Calculated properties

When Sn3Si3CGe5 (space group P3m1) is calculated with DFT (LDA), the density of states within about 0.4 eV of the Fermi energy is 0.120 states/eV per atom. When CuNbO3 (space group R-3c) (biaxial ε∥ = +1%, (0001) plane) is calculated with DFT-PBE, the unit cell dimension a is 5.262 Å, the c-axis lattice parameter is 14.23 Å, the mass per unit volume is 5.968 g/cm³, the average nearest-neighbor distance ⟨dNN⟩ is 2.015 Å, the shortest O–neighbor distance in the first coordination shell is 2.012 Å and the maximum first-shell O–neighbour separation r_max is 2.024 Å. We ran DFT-PBE on Ca2AuInO4 (space group P4/mmm) and found that its atomic volume is 14.7 A^3/atom. When Cd4SSe2Te (space group P3m1) is calculated with DFT-PBE, the elastic stiffness constant C44 is 12.10 GPa, the Poisson's ratio νH in the Hill approximation is 0.354, the longitudinal acoustic velocity (polycrystalline average) is 3.441 km/s, the isotropic aggregate VS is 1.634 km/s and the Debye temperature from elastic constants is 175.4 K. We ran SevenNet-0 (machine-learned potential) on Ga2AlAs3 (space group C2221) and found that its heat of formation is -0.40 eV atom⁻¹. We ran DFT (r2SCAN) on TiZrCN (space group P4/mmm) and found that its wavenumber of the lowest-lying optical phonon at the Brillouin zone centre (negative if imaginary) is 227.9 cm⁻¹. We ran DFT (LDA) on titanium arsenide (space group Fm-3m) and found that its heat of formation is -0.92 eV atom⁻¹. Experimentally, TiAs (P63/mmc) has a formation enthalpy of -149.7 kJ/mol. When La4N2Se3 (space group Pnnm) is calculated with DFT-PBE, the heat of formation is -1.86 eV atom⁻¹. When B1 silver chloride (in the AgBr lattice) is calculated with revPBE, the calculated Eg^dir is 2.906 eV. Experimentally, unstrained AgCl (Fm-3m) has a smallest direct gap of 5.15 eV (single crystal, direct transition at zone centre). We ran DFT-PBE on In3Al2As5 (space group Cm) (biaxial ε∥ = +1.5%, (100) plane) and found that its unit cell dimension a is 14.04 Å, its unit cell dimension b is 4.305 Å, its c-axis lattice parameter is 10.54 Å, its mass per unit volume is 4.668 g/cm³, its average nearest-neighbor distance ⟨dNN⟩ is 2.571 Å and its shortest As–neighbor distance in the first coordination shell is 2.502 Å. We ran PET-MAD-S 1.6 (machine-learned potential) on ScGaO3 (space group R3c) and found that its atomic volume is 10.6 A^3/atom. We ran DFT-PBEsol on Ga2AlNAs2 (space group P3m1) (remark: without LO-TO splitting) and found that its top zone-centre optical mode is 670 cm⁻¹.